Simulation summary

tetragonal LiAlTe$_2$ (lithium aluminum telluride) (space group I$\bar{4}$2d) was studied in r2SCAN+rVV10, where its orientation-averaged dn/dp equals 14.48 10⁻³ per GPa, its max. stress optical coefficient (SOC) equals 40.8 per TPa, its maximum M$_2$ (longitudinal acoustic mode) equals 11.64 10⁻¹⁵ s³/kg and its highest value of the Brillouin figure n⁷p²/(ρv) equals 297.5 10⁻⁹ m² s/kg.

Within r²SCAN, tetragonal Li$_2$CN$_2$ (lithium cyanamide) (space group I4/mmm) is found to have an orientation-averaged dn/dp of 5.99 10⁻³ per GPa, a max. stress optical coefficient (SOC) of 42.18 per TPa, a maximum M$_2$ (longitudinal acoustic mode) of 1.56 10⁻¹⁵ s³/kg and a highest value of the Brillouin figure n⁷p²/(ρv) of 377.7 10⁻⁹ m² s/kg.

Within r2SCAN+rVV10, tetragonal AgBaTeF (space group P4/nmm) is found to have an orientation-averaged dn/dp of 11.19 10⁻³ per GPa, a max. stress optical coefficient (SOC) of 33.56 per TPa, a maximum M$_2$ (longitudinal acoustic mode) of 13.31 10⁻¹⁵ s³/kg and a highest value of the Brillouin figure n⁷p²/(ρv) of 722 10⁻⁹ m² s/kg.

Within r2SCAN+rVV10, TlOH (space group P213) is found to have an orientation-averaged dn/dp of 62.75 10⁻³ per GPa, a max. stress optical coefficient (SOC) of 49.7 per TPa, a maximum M$_2$ (longitudinal acoustic mode) of 212.72 10⁻¹⁵ s³/kg and a highest value of the Brillouin figure n⁷p²/(ρv) of 885 10⁻⁹ m² s/kg.

Within r2SCAN+rVV10, RbNaS (space group P4/nmm) is found to have an orientation-averaged dn/dp of 5.34 10⁻³ per GPa, a max. stress optical coefficient (SOC) of 9.01 per TPa, a maximum M$_2$ (longitudinal acoustic mode) of 2.10 10⁻¹⁵ s³/kg and a highest value of the Brillouin figure n⁷p²/(ρv) of 65.9 10⁻⁹ m² s/kg.

FrBiF6 (space group R-3) was studied in PBEsol, where its orientation-averaged dn/dp equals 62.32 10⁻³ per GPa, its max. stress optical coefficient (SOC) equals 22.59 per TPa and its maximum M$_2$ (longitudinal acoustic mode) equals 80.9 10⁻¹⁵ s³/kg.

Within r²SCAN, monoclinic NaCsO (space group P2$_1$/c) is found to have an orientation-averaged dn/dp of 11.11 10⁻³ per GPa, a max. stress optical coefficient (SOC) of 37.3 per TPa, a maximum M$_2$ (longitudinal acoustic mode) of 15.93 10⁻¹⁵ s³/kg and a highest value of the Brillouin figure n⁷p²/(ρv) of 106.5 10⁻⁹ m² s/kg.

Within r2SCAN+rVV10, TlInCl2 (space group P21/m) is found to have an orientation-averaged dn/dp of 74.85 10⁻³ per GPa, a max. stress optical coefficient (SOC) of 61.06 per TPa, a maximum M$_2$ (longitudinal acoustic mode) of 350.1 10⁻¹⁵ s³/kg and a highest value of the Brillouin figure n⁷p²/(ρv) of 4095.2 10⁻⁹ m² s/kg.

tetragonal BaAu$_2$S$_4$O$_{16}$ (space group I422) was studied in r2SCAN+rVV10, where its orientation-averaged dn/dp equals 18.74 10⁻³ per GPa, its max. stress optical coefficient (SOC) equals 16.9 per TPa, its maximum M$_2$ (longitudinal acoustic mode) equals 16.66 10⁻¹⁵ s³/kg and its highest value of the Brillouin figure n⁷p²/(ρv) equals 289.7 10⁻⁹ m² s/kg.

Within r2SCAN+rVV10, CdSiP2 (space group I-42d) is found to have an orientation-averaged dn/dp of -3.41 10⁻³ per GPa, a max. stress optical coefficient (SOC) of 39.09 per TPa, a maximum M$_2$ (longitudinal acoustic mode) of 16.64 10⁻¹⁵ s³/kg and a highest value of the Brillouin figure n⁷p²/(ρv) of 159 10⁻⁹ m² s/kg.

zircon-type scandium vanadate (space group I4$_1$/amd) was studied in r2SCAN+rVV10, where its orientation-averaged dn/dp equals 1.44 10⁻³ per GPa, its max. stress optical coefficient (SOC) equals 11.66 per TPa, its maximum M$_2$ (longitudinal acoustic mode) equals 1.70 10⁻¹⁵ s³/kg and its highest value of the Brillouin figure n⁷p²/(ρv) equals 214 10⁻⁹ m² s/kg.

orthorhombic MgCa$_2$N$_2$ (space group Pbcn) was studied in r²SCAN, where its orientation-averaged dn/dp equals -5.29 10⁻³ per GPa, its max. stress optical coefficient (SOC) equals 4.96 per TPa, its maximum M$_2$ (longitudinal acoustic mode) equals 1.98 10⁻¹⁵ s³/kg and its highest value of the Brillouin figure n⁷p²/(ρv) equals 228.8 10⁻⁹ m² s/kg.

Within r2SCAN+rVV10, rhombohedral ordered Cs$_{0.5}$Rb$_{0.25}$K$_{0.25}$I (space group R$\bar{3}$m) is found to have an orientation-averaged dn/dp of 40.08 10⁻³ per GPa, a max. stress optical coefficient (SOC) of 30.2 per TPa, a maximum M$_2$ (longitudinal acoustic mode) of 38.06 10⁻¹⁵ s³/kg and a highest value of the Brillouin figure n⁷p²/(ρv) of 277.5 10⁻⁹ m² s/kg.

triclinic MoTl$_3$H$_5$TeO$_9$ (space group P1) was studied in r2SCAN+rVV10, where its orientation-averaged dn/dp equals 49.46 10⁻³ per GPa, its max. stress optical coefficient (SOC) equals 28.69 per TPa, its maximum M$_2$ (longitudinal acoustic mode) equals 111.3 10⁻¹⁵ s³/kg and its highest value of the Brillouin figure n⁷p²/(ρv) equals 834.6 10⁻⁹ m² s/kg.

tetragonal ordered Ba$_{0.5}$Sr$_{0.5}$HI (space group P4mm) was studied in r²SCAN, where its orientation-averaged dn/dp equals 48.95 10⁻³ per GPa, its max. stress optical coefficient (SOC) equals 27.07 per TPa and its maximum M$_2$ (longitudinal acoustic mode) equals 129.4 10⁻¹⁵ s³/kg.

Within r2SCAN+rVV10, orthorhombic BaIBr (barium bromoiodide) (space group Pnma) is found to have an orientation-averaged dn/dp of 22.36 10⁻³ per GPa, a max. stress optical coefficient (SOC) of 9.58 per TPa, a maximum M$_2$ (longitudinal acoustic mode) of 16.45 10⁻¹⁵ s³/kg and a highest value of the Brillouin figure n⁷p²/(ρv) of 274 10⁻⁹ m² s/kg.

Within r2SCAN+rVV10, triclinic CaBa$_5$C$_{12}$O$_{12}$N$_{12}$ (space group P$\bar{1}$) is found to have an orientation-averaged dn/dp of 13.10 10⁻³ per GPa, a max. stress optical coefficient (SOC) of 20.8 per TPa, a maximum M$_2$ (longitudinal acoustic mode) of 9.21 10⁻¹⁵ s³/kg and a highest value of the Brillouin figure n⁷p²/(ρv) of 287 10⁻⁹ m² s/kg.

orthorhombic HgCs$_2$S$_2$ (space group Pbam) was studied in r2SCAN+rVV10, where its orientation-averaged dn/dp equals 42.87 10⁻³ per GPa, its max. stress optical coefficient (SOC) equals 26.78 per TPa, its maximum M$_2$ (longitudinal acoustic mode) equals 83.35 10⁻¹⁵ s³/kg and its highest value of the Brillouin figure n⁷p²/(ρv) equals 931 10⁻⁹ m² s/kg.

rhombohedral SnMgK$_2$I$_6$ (space group R3) was studied in r2SCAN+rVV10, where its orientation-averaged dn/dp equals 41.97 10⁻³ per GPa, its max. stress optical coefficient (SOC) equals 54.28 per TPa, its maximum M$_2$ (longitudinal acoustic mode) equals 83.7 10⁻¹⁵ s³/kg and its highest value of the Brillouin figure n⁷p²/(ρv) equals 561.5 10⁻⁹ m² s/kg.

monoclinic Ba$_2$SiTe$_4$ (space group P2$_1$/m) was studied in r2SCAN+rVV10, where its orientation-averaged dn/dp equals 55.46 10⁻³ per GPa, its max. stress optical coefficient (SOC) equals 50.3 per TPa, its maximum M$_2$ (longitudinal acoustic mode) equals 188.16 10⁻¹⁵ s³/kg and its highest value of the Brillouin figure n⁷p²/(ρv) equals 2498.4 10⁻⁹ m² s/kg.

Within r²SCAN, monoclinic LiBrF$_2$ (space group C2) is found to have an orientation-averaged dn/dp of 38.83 10⁻³ per GPa, a max. stress optical coefficient (SOC) of 57.2 per TPa, a maximum M$_2$ (longitudinal acoustic mode) of 49.55 10⁻¹⁵ s³/kg and a highest value of the Brillouin figure n⁷p²/(ρv) of 572.2 10⁻⁹ m² s/kg.

Within r2SCAN+rVV10, SrMgH4 (space group Cmc21) is found to have an orientation-averaged dn/dp of 10.33 10⁻³ per GPa, a max. stress optical coefficient (SOC) of 8.06 per TPa, a maximum M$_2$ (longitudinal acoustic mode) of 6.55 10⁻¹⁵ s³/kg and a highest value of the Brillouin figure n⁷p²/(ρv) of 326 10⁻⁹ m² s/kg.

rhombohedral Ba$_2$PCl (space group R$\bar{3}$m) was studied in r2SCAN+rVV10, where its orientation-averaged dn/dp equals 33.94 10⁻³ per GPa, its max. stress optical coefficient (SOC) equals 21.26 per TPa, its maximum M$_2$ (longitudinal acoustic mode) equals 84.3 10⁻¹⁵ s³/kg and its highest value of the Brillouin figure n⁷p²/(ρv) equals 1227.4 10⁻⁹ m² s/kg.

tellurite (tellurium dioxide) was studied in r2SCAN+rVV10, where its orientation-averaged dn/dp equals 40.79 10⁻³ per GPa, its max. stress optical coefficient (SOC) equals 46.78 per TPa, its maximum M$_2$ (longitudinal acoustic mode) equals 104.8 10⁻¹⁵ s³/kg and its highest value of the Brillouin figure n⁷p²/(ρv) equals 1716 10⁻⁹ m² s/kg.